Computed values

andalusite (Al2SiO5), -0.75% (001) biaxial strain by PBE -> hole mass (harmonic mean over directions) 3.209 m_e, energy relative to the unstrained cell 1.191 meV/atom, mean in-plane stress, positive in tension -2.000 GPa
ordered Hf0.25Zr0.25Ti0.5O2 [I-4] by PBEsol+U -> hole mass (harmonic mean over directions) 1.769 m_e
ordered Mg0.5Zn0.5SnO3 [R3] by PBE -> hole mass (harmonic mean over directions) 2.210 m_e
Zn2SnMgO4 [P-42m] by mBJ (remark: doubtful) -> hole mass (harmonic mean over directions) 1.968 m_e